Calculations on a two-dimensional structure of Bi<sub>2</sub>SeTe<sub>2</sub> (180°-twisted bilayer, Te-on-Se stacking) with LDA yield a binding energy per unit area between the two layers of 0.106 J m⁻².

Calculations on a two-dimensional structure of stannic sulfide (180°-twisted bilayer, S-on-Sn stacking) with revPBE+D3 yield a binding energy per unit area between the two layers of 0.336 J m⁻².

With PBE+D3(BJ), we obtain for a two-dimensional structure of Cd<sub>2</sub>AsI (parallel-stacked bilayer with I in the hollow position) a binding energy per unit area between the two layers of 0.287 J m⁻².

With SevenNet-l3i5+D3(BJ) (machine-learned potential), we obtain for a sheet of SnO2 (two layers, turned 180°, O over O) a binding energy per unit area between the two layers of 0.146 J m⁻².

With PET-OMAD-S+D3(BJ) (machine-learned potential), we obtain for a two-dimensional structure of ordered InSe<sub>0.5</sub>S<sub>0.5</sub> (180°-twisted bilayer, Se-on-S stacking) a binding energy per unit area between the two layers of 0.299 J m⁻².

Calculations on a two-dimensional structure of ordered In<sub>0.5</sub>Ga<sub>0.5</sub>S (two monolayers stacked with a 180° twist, sulfur above sulfur) with PET-OMat-S+D3(BJ) (machine-learned potential) yield a binding energy per unit area between the two layers of 0.189 J m⁻².

Calculations on a sheet of BiSbTe3 (two layers, parallel, Te over a deeper Te) with PBE+D3(BJ) yield a binding energy per unit area between the two layers of 0.474 J m⁻².

With PBE+D3(BJ), we obtain for a two-dimensional structure of zinc thioindate (180°-twisted bilayer with S directly above non-interfacial S) a binding energy per unit area between the two layers of 0.510 J m⁻².